DFT results

| Formula | Space group | Theory | Remark | ΔH<sub>mix</sub> relative to PtSn<sub>2</sub> (Fm-3m) and IrSn<sub>2</sub> (Fm-3m) [meV atom⁻¹] |
|---|---|---|---|---|
| IrPt<sub>3</sub>Sn<sub>8</sub> | Pm-3m | WC | doubtful: it includes the strain energy of another functional's geometry | -14.68 |